Relaxed structures from a DFT study of Bi at the Σ19 (331)[1-10] symmetric tilt grain boundary in fcc Cu

They can include metastable forms and reference structures, such as a clean host or a free molecule. Learned potentials proposed many of the starting structures, and made any amorphous part.

A slab (BiCu224), relaxed in r2SCAN with the first 40 atoms held:
225
Lattice="10.1135 0 0 5.0567 11.0209 0 0 0 35.09" pbc="T T F"
Cu 2.552 3.727 16.193
Cu 5.08 3.727 16.193
Cu 7.609 3.727 16.193
Cu 10.136 3.727 16.193
Cu 6.344 9.017 16.222
Cu 8.873 9.017 16.222
Cu 11.401 9.017 16.222
Cu 13.929 9.017 16.222
Cu 5.08 7.002 16.866
Cu 7.609 7.002 16.866
Cu 10.136 7.002 16.866
Cu 12.665 7.002 16.866
Cu 1.288 1.802 16.977
Cu 3.816 1.802 16.977
Cu 6.344 1.802 16.977
Cu 8.873 1.802 16.977
Cu 3.816 5.092 17.889
Cu 6.344 5.092 17.889
Cu 8.873 5.092 17.889
Cu 11.401 5.092 17.889
Cu 6.344 10.6 18.014
Cu 8.873 10.6 18.014
Cu 11.401 10.6 18.014
Cu 13.929 10.6 18.014
Cu 3.816 7.354 18.901
Cu 6.344 7.354 18.901
Cu 8.873 7.354 18.901
Cu 11.401 7.354 18.901
Cu 2.552 1.525 19.023
Cu 5.08 1.525 19.023
Cu 7.609 1.525 19.023
Cu 10.136 1.525 19.023
Cu 3.816 3.534 19.698
Cu 6.344 3.534 19.698
Cu 8.873 3.534 19.698
Cu 11.401 3.534 19.698
Cu 5.08 9.261 19.727
Cu 7.609 9.261 19.727
Cu 10.136 9.261 19.727
Cu 12.665 9.261 19.727
Cu 1.296 0.405 6.472
Cu 3.825 0.405 6.473
Cu 6.353 0.405 6.473
Cu 8.882 0.405 6.472
Cu 5.089 5.933 6.476
Cu 7.618 5.933 6.475
Cu 10.146 5.933 6.475
Cu 12.674 5.933 6.476
Cu 3.825 3.913 7.167
Cu 6.354 3.913 7.167
Cu 8.882 3.913 7.166
Cu 11.41 3.913 7.166
Cu 5.088 9.42 7.181
Cu 7.617 9.421 7.182
Cu 10.145 9.42 7.182
Cu 12.674 9.42 7.182
Cu 2.559 1.914 7.947
Cu 5.088 1.914 7.948
Cu 7.616 1.915 7.947
Cu 10.145 1.914 7.947
Cu 3.823 7.435 7.969
Cu 6.352 7.434 7.969
Cu 8.88 7.434 7.968
Cu 11.408 7.435 7.969
Cu 2.559 5.365 8.826
Cu 5.087 5.365 8.827
Cu 7.615 5.365 8.826
Cu 10.144 5.365 8.826
Cu 6.351 10.881 8.838
Cu 8.879 10.881 8.839
Cu 11.407 10.881 8.838
Cu 13.936 10.881 8.838
Cu 3.822 3.308 9.618
Cu 6.35 3.308 9.618
Cu 8.878 3.308 9.617
Cu 11.407 3.308 9.617
Cu 5.086 8.851 9.646
Cu 7.614 8.851 9.646
Cu 10.143 8.851 9.646
Cu 12.671 8.851 9.646
Cu 3.822 6.821 10.446
Cu 6.351 6.821 10.446
Cu 8.878 6.821 10.445
Cu 11.407 6.821 10.445
Cu 2.557 1.294 10.457
Cu 5.086 1.294 10.458
Cu 7.614 1.294 10.457
Cu 10.142 1.294 10.457
Cu 2.557 4.756 11.242
Cu 5.085 4.756 11.242
Cu 7.614 4.756 11.242
Cu 10.142 4.756 11.242
Cu 6.35 10.308 11.305
Cu 8.878 10.309 11.305
Cu 11.406 10.308 11.305
Cu 13.935 10.308 11.305
Cu 1.292 2.72 12.088
Cu 3.82 2.72 12.088
Cu 6.349 2.72 12.088
Cu 8.877 2.72 12.088
Cu 5.085 8.291 12.1
Cu 7.613 8.291 12.1
Cu 10.142 8.29 12.1
Cu 12.67 8.291 12.1
Cu 3.819 6.218 12.859
Cu 6.349 6.218 12.859
Cu 8.876 6.218 12.858
Cu 11.405 6.218 12.859
Cu 2.555 0.716 12.972
Cu 5.084 0.716 12.974
Cu 7.612 0.716 12.971
Cu 10.141 0.716 12.972
Cu 2.556 4.17 13.688
Cu 5.084 4.171 13.689
Cu 7.612 4.17 13.689
Cu 10.141 4.17 13.688
Cu 6.348 9.751 13.808
Cu 8.876 9.751 13.807
Cu 11.404 9.751 13.807
Cu 13.933 9.751 13.808
Cu 5.085 7.678 14.487
Cu 7.613 7.679 14.488
Cu 10.141 7.678 14.487
Cu 12.669 7.679 14.488
Cu 1.292 2.159 14.575
Cu 3.821 2.159 14.575
Cu 6.35 2.159 14.576
Cu 8.878 2.159 14.575
Cu 3.819 5.635 15.271
Cu 6.348 5.635 15.272
Cu 8.875 5.635 15.271
Cu 11.404 5.635 15.271
Cu 2.553 0.103 15.59
Cu 5.082 0.102 15.594
Cu 7.61 0.103 15.589
Cu 10.139 0.103 15.591
Cu 5.08 5.649 20.294
Cu 7.608 5.648 20.297
Cu 12.666 5.649 20.298
Cu 10.137 5.651 20.297
Cu 1.288 0.155 20.623
Cu 3.817 0.157 20.627
Cu 6.345 0.157 20.627
Cu 8.873 0.155 20.623
Cu 3.816 7.696 21.317
Cu 6.342 7.695 21.317
Cu 8.87 7.699 21.321
Cu 11.4 7.7 21.32
Cu 2.552 2.191 21.416
Cu 5.08 2.19 21.419
Cu 7.607 2.19 21.414
Cu 10.136 2.191 21.412
Cu 3.817 4.268 22.095
Cu 6.339 4.269 22.095
Cu 8.87 4.272 22.091
Cu 11.399 4.272 22.091
Cu 5.078 9.707 22.217
Cu 7.605 9.712 22.222
Cu 10.135 9.71 22.217
Cu 12.665 9.713 22.222
Cu 5.077 6.256 22.92
Cu 7.606 6.259 22.915
Cu 10.135 6.262 22.919
Cu 12.664 6.259 22.915
Cu 1.286 0.734 23.039
Cu 3.812 0.731 23.049
Cu 6.344 0.731 23.05
Cu 8.871 0.733 23.039
Cu 2.552 2.806 23.798
Cu 5.079 2.796 23.812
Cu 7.606 2.807 23.798
Cu 10.136 2.807 23.791
Cu 3.812 8.255 23.813
Cu 6.345 8.255 23.812
Cu 8.87 8.263 23.82
Cu 11.402 8.263 23.82
Cu 3.811 4.827 24.586
Cu 6.345 4.827 24.585
Cu 8.873 4.833 24.581
Cu 11.398 4.834 24.581
Cu 5.078 10.295 24.663
Cu 7.601 10.301 24.679
Cu 10.134 10.299 24.67
Cu 12.669 10.301 24.678
Cu 8.868 1.338 25.45
Cu 5.079 6.82 25.428
Cu 7.613 6.816 25.432
Cu 10.136 6.827 25.441
Cu 12.658 6.816 25.431
Cu 1.289 1.338 25.451
Cu 3.81 1.327 25.47
Cu 6.348 1.327 25.469
Cu 2.542 3.38 26.233
Cu 5.078 3.39 26.229
Cu 7.614 3.379 26.234
Cu 10.136 3.381 26.218
Cu 6.345 8.839 26.27
Cu 13.926 8.84 26.271
Cu 8.868 8.855 26.275
Cu 11.403 8.855 26.274
Cu 3.813 5.427 27.094
Cu 6.345 5.428 27.095
Cu 8.876 5.415 27.103
Cu 11.395 5.415 27.103
Cu 5.08 10.918 27.069
Cu 7.614 10.931 27.15
Cu 10.136 10.933 27.151
Cu 12.659 10.932 27.15
Cu 1.315 1.933 27.922
Cu 3.826 1.934 27.899
Cu 6.332 1.933 27.898
Cu 8.843 1.932 27.922
Cu 5.079 7.396 27.905
Cu 7.605 7.4 27.91
Cu 10.137 7.389 27.918
Cu 12.667 7.4 27.909
Cu 5.079 3.949 28.597
Cu 10.136 3.93 28.605
Cu 2.562 3.952 28.601
Cu 7.596 3.951 28.601
Cu 8.879 9.403 28.626
Cu 11.397 9.403 28.625
Cu 6.361 9.412 28.664
Cu 13.916 9.412 28.664
Bi 10.137 0.481 29.82

A slab (BiCu223), relaxed in r2SCAN with the first 40 atoms held:
224
Lattice="10.1135 0 0 5.0567 11.0209 0 0 0 35.09" pbc="T T F"
Cu 2.552 3.727 16.193
Cu 5.08 3.727 16.193
Cu 7.609 3.727 16.193
Cu 10.136 3.727 16.193
Cu 6.344 9.017 16.222
Cu 8.873 9.017 16.222
Cu 11.401 9.017 16.222
Cu 13.929 9.017 16.222
Cu 5.08 7.002 16.866
Cu 7.609 7.002 16.866
Cu 10.136 7.002 16.866
Cu 12.665 7.002 16.866
Cu 1.288 1.802 16.977
Cu 3.816 1.802 16.977
Cu 6.344 1.802 16.977
Cu 8.873 1.802 16.977
Cu 3.816 5.092 17.889
Cu 6.344 5.092 17.889
Cu 8.873 5.092 17.889
Cu 11.401 5.092 17.889
Cu 6.344 10.6 18.014
Cu 8.873 10.6 18.014
Cu 11.401 10.6 18.014
Cu 13.929 10.6 18.014
Cu 3.816 7.354 18.901
Cu 6.344 7.354 18.901
Cu 8.873 7.354 18.901
Cu 11.401 7.354 18.901
Cu 2.552 1.525 19.023
Cu 5.08 1.525 19.023
Cu 7.609 1.525 19.023
Cu 10.136 1.525 19.023
Cu 3.816 3.534 19.698
Cu 6.344 3.534 19.698
Cu 8.873 3.534 19.698
Cu 11.401 3.534 19.698
Cu 5.08 9.261 19.727
Cu 7.609 9.261 19.727
Cu 10.136 9.261 19.727
Cu 12.665 9.261 19.727
Cu 1.292 0.406 6.471
Cu 3.821 0.406 6.471
Cu 6.348 0.406 6.471
Cu 8.877 0.406 6.472
Cu 5.085 5.934 6.474
Cu 7.613 5.934 6.474
Cu 10.142 5.934 6.473
Cu 12.67 5.934 6.474
Cu 3.821 3.913 7.165
Cu 6.349 3.913 7.165
Cu 8.878 3.913 7.165
Cu 11.406 3.913 7.165
Cu 5.084 9.421 7.181
Cu 7.613 9.421 7.181
Cu 10.141 9.422 7.181
Cu 12.669 9.421 7.181
Cu 2.555 1.915 7.947
Cu 5.083 1.915 7.947
Cu 7.612 1.915 7.947
Cu 10.14 1.915 7.947
Cu 3.819 7.435 7.967
Cu 6.348 7.435 7.967
Cu 8.876 7.436 7.967
Cu 11.404 7.435 7.967
Cu 2.554 5.365 8.825
Cu 5.083 5.365 8.825
Cu 7.611 5.365 8.825
Cu 10.139 5.365 8.825
Cu 6.346 10.882 8.838
Cu 8.875 10.882 8.838
Cu 11.403 10.882 8.838
Cu 13.932 10.882 8.838
Cu 3.818 3.309 9.617
Cu 6.347 3.309 9.617
Cu 8.875 3.309 9.616
Cu 11.403 3.309 9.616
Cu 5.082 8.852 9.646
Cu 7.611 8.852 9.645
Cu 10.139 8.852 9.646
Cu 12.667 8.852 9.645
Cu 3.818 6.822 10.444
Cu 6.346 6.822 10.444
Cu 8.875 6.822 10.444
Cu 11.403 6.822 10.444
Cu 2.554 1.295 10.457
Cu 5.082 1.295 10.457
Cu 7.611 1.295 10.457
Cu 10.139 1.295 10.458
Cu 2.554 4.756 11.241
Cu 5.082 4.756 11.241
Cu 7.611 4.756 11.241
Cu 10.139 4.757 11.241
Cu 6.347 10.309 11.304
Cu 8.875 10.309 11.305
Cu 11.403 10.309 11.305
Cu 13.931 10.309 11.304
Cu 1.29 2.721 12.088
Cu 3.817 2.72 12.088
Cu 6.347 2.72 12.088
Cu 8.874 2.721 12.088
Cu 5.082 8.291 12.1
Cu 7.61 8.291 12.099
Cu 10.139 8.291 12.099
Cu 12.667 8.291 12.099
Cu 3.818 6.218 12.858
Cu 6.346 6.218 12.857
Cu 8.874 6.218 12.857
Cu 11.402 6.218 12.858
Cu 2.553 0.716 12.971
Cu 5.082 0.716 12.972
Cu 7.61 0.716 12.972
Cu 10.139 0.716 12.972
Cu 2.554 4.171 13.688
Cu 5.082 4.17 13.687
Cu 7.61 4.171 13.688
Cu 10.139 4.171 13.688
Cu 6.346 9.751 13.807
Cu 8.874 9.751 13.807
Cu 11.403 9.751 13.807
Cu 13.931 9.751 13.807
Cu 5.084 7.679 14.487
Cu 7.612 7.679 14.487
Cu 10.141 7.679 14.486
Cu 12.669 7.678 14.486
Cu 1.291 2.159 14.576
Cu 3.819 2.159 14.576
Cu 6.348 2.159 14.575
Cu 8.876 2.159 14.575
Cu 3.819 5.635 15.27
Cu 6.346 5.635 15.27
Cu 8.875 5.635 15.271
Cu 11.403 5.635 15.271
Cu 2.553 0.103 15.589
Cu 5.081 0.102 15.591
Cu 7.609 0.103 15.591
Cu 10.138 0.103 15.59
Cu 5.08 5.649 20.299
Cu 7.608 5.648 20.291
Cu 10.137 5.649 20.294
Cu 12.666 5.649 20.292
Cu 1.29 0.157 20.624
Cu 3.818 0.156 20.625
Cu 6.346 0.157 20.624
Cu 8.873 0.157 20.624
Cu 3.816 7.697 21.319
Cu 6.344 7.697 21.318
Cu 8.874 7.694 21.32
Cu 11.398 7.693 21.321
Cu 2.551 2.191 21.417
Cu 5.08 2.192 21.416
Cu 7.609 2.191 21.416
Cu 10.137 2.191 21.419
Cu 3.814 4.27 22.093
Cu 6.343 4.271 22.092
Cu 8.872 4.272 22.093
Cu 11.398 4.272 22.093
Cu 5.079 9.715 22.212
Cu 7.609 9.71 22.218
Cu 10.136 9.709 22.216
Cu 12.662 9.709 22.218
Cu 5.078 6.259 22.919
Cu 7.605 6.258 22.916
Cu 10.135 6.256 22.928
Cu 12.665 6.258 22.914
Cu 1.287 0.733 23.045
Cu 3.816 0.732 23.042
Cu 6.343 0.732 23.042
Cu 8.87 0.732 23.045
Cu 2.549 2.807 23.802
Cu 5.08 2.804 23.801
Cu 7.611 2.808 23.802
Cu 10.136 2.804 23.806
Cu 3.818 8.263 23.81
Cu 6.34 8.264 23.81
Cu 8.874 8.258 23.816
Cu 11.399 8.258 23.815
Cu 3.816 4.83 24.583
Cu 6.342 4.83 24.582
Cu 8.873 4.836 24.591
Cu 11.399 4.836 24.591
Cu 5.079 10.298 24.669
Cu 7.608 10.3 24.668
Cu 10.136 10.303 24.667
Cu 12.663 10.3 24.667
Cu 5.079 6.829 25.429
Cu 7.605 6.831 25.428
Cu 12.667 6.831 25.429
Cu 1.289 1.326 25.46
Cu 3.812 1.331 25.455
Cu 6.347 1.331 25.454
Cu 8.871 1.326 25.46
Cu 10.136 6.84 25.457
Cu 2.547 3.384 26.23
Cu 5.079 3.375 26.223
Cu 7.611 3.384 26.229
Cu 10.135 3.383 26.233
Cu 8.882 8.849 26.261
Cu 11.388 8.849 26.259
Cu 6.351 8.856 26.266
Cu 13.92 8.857 26.265
Cu 3.822 5.423 27.088
Cu 6.337 5.423 27.088
Cu 8.866 5.437 27.084
Cu 11.407 5.436 27.083
Cu 5.08 10.943 27.14
Cu 7.615 10.933 27.148
Cu 10.136 10.933 27.138
Cu 12.658 10.932 27.147
Cu 1.282 1.932 27.897
Cu 3.814 1.922 27.893
Cu 6.345 1.921 27.893
Cu 8.876 1.931 27.897
Cu 5.079 7.404 27.902
Cu 7.601 7.397 27.921
Cu 12.671 7.398 27.92
Cu 2.557 3.934 28.596
Cu 5.08 3.933 28.587
Cu 7.604 3.934 28.594
Cu 10.137 3.954 28.616
Cu 6.34 9.422 28.612
Cu 8.876 9.393 28.603
Cu 11.398 9.393 28.601
Cu 13.935 9.423 28.611
Bi 10.136 6.938 29.104
